DFT-r2SCAN run on Ca8LaPt6 in R-3 finished: minimum lanthanum–platinum bond distance d_min = 2.95 Å, minimum calcium–platinum bond distance d_min = 2.96 Å